Simulation summary

formula; space group; functional; average nearest-neighbor distance around Se (CN = 11) [Å]; average nearest-neighbor distance around S (CN = 11) [Å]
monoclinic Bi2 La2 O4 S1 Se1; Pm; DFT-HSE06; 3.346; 3.352